Computed values

* (001)-oriented Ta5C4H surface [#87]: r2SCAN meta-GGA adsorption energy of intact NH3 (r²SCAN) -1.10 eV
* InIrSm [#186]: r2SCAN meta-GGA heat of formation -0.63 eV/atom